| Compound | Symmetry | Case | Method | Result |
|---|---|---|---|---|
| AlRhZrO5 | P6_3mc, no. 186 | - | r²SCAN | heat of formation -2.54 eV per atom |
| Ca2La2O5 | P-1, no. 2 | - | r²SCAN | heat of formation -3.42 eV per atom |
| As4Te4 | P21/c | (11-1) surface | r2SCAN+rVV10 | surface energy per unit area 0.18 J m⁻² |
| Li2NbO3 | R-3c, no. 167 | - | r²SCAN | calculated VBM–CBM gap 0.00 eV |